crystal; space group; system; theory; result
SnGe3S4; #6; +1% uniaxial strain along [100]; PBEsol; "longest Ge–neighbour distance in the first coordination sphere 3.024 angstrom; mean strain normal to the load axis -0.235 %"
SnGeHf2O8; Cmm2; at 6 GPa; PBE; "longest Ge–neighbour distance in the first coordination sphere 1.936 angstrom; ΔV/V -2.786 %"
Ge4SSe3; #6; at 8 GPa; rev-vdW-DF2; "longest Ge–neighbour distance in the first coordination sphere 2.568 angstrom; ΔV/V -15.15 %"
SiGe; Cm; at 1.5 GPa; PBEsol; "longest Ge–neighbour distance in the first coordination sphere 2.444 angstrom; ΔV/V -1.744 %"
Pd2Ni2GeSi3; Pm; -0.75% biaxial strain in the (001) plane; PBEsol; "longest Ge–neighbour distance in the first coordination sphere 2.526 angstrom; out-of-plane strain ε_⊥ for the (001) orientation 0.893 %"
GeSi3C6; #8; +2% biaxial strain in the (001) plane; PBE; "longest Ge–neighbour distance in the first coordination sphere 2.435 angstrom; out-of-plane strain ε_⊥ for the (001) orientation -1.177 %"
NbTi3Si2Ge2; #47; -; PBE; longest Ge–neighbour distance in the first coordination sphere 2.976 angstrom
IrNiGeSi; Pmn21; -; PBEsol; longest Ge–neighbour distance in the first coordination sphere 2.815 angstrom
Ni2GeSi; Pmn21; -2.4% uniaxial strain along [001]; PBE; "longest Ge–neighbour distance in the first coordination sphere 2.791 angstrom; mean strain normal to the load axis 0.767 %"
HfTiGeSi3; C2; -1.2% biaxial strain in the (001) plane; PBE; "longest Ge–neighbour distance in the first coordination sphere 3.304 angstrom; out-of-plane strain ε_⊥ for the (001) orientation 0.394 %"
Zn2SnGeN4; Pc; +1% uniaxial strain along [100]; PBEsol; "longest Ge–neighbour distance in the first coordination sphere 1.904 angstrom; mean strain normal to the load axis -0.222 %"
Ge3Si3N8; #5; -3% uniaxial strain along [001]; PBEsol; "longest Ge–neighbour distance in the first coordination sphere 1.861 angstrom; mean strain normal to the load axis 1.059 %"
SnGeTe2; #6; +3% biaxial strain in the (001) plane; PBE; "longest Ge–neighbour distance in the first coordination sphere 2.898 angstrom; out-of-plane strain ε_⊥ for the (001) orientation -0.322 %"
Y2GeSnO7; Cm; -0.75% biaxial strain in the (010) plane; PBE; "longest Ge–neighbour distance in the first coordination sphere 1.820 angstrom; out-of-plane strain ε_⊥ for the (010) orientation 0.882 %"
GeSiO4; #4; -1% biaxial strain in the (001) plane; PBEsol; "longest Ge–neighbour distance in the first coordination sphere 1.756 angstrom; out-of-plane strain ε_⊥ for the (001) orientation 0.115 %"
Ta10Ge3Si3; #42; +2.4% uniaxial strain along [100]; PBE; "longest Ge–neighbour distance in the first coordination sphere 2.719 angstrom; mean strain normal to the load axis -0.649 %"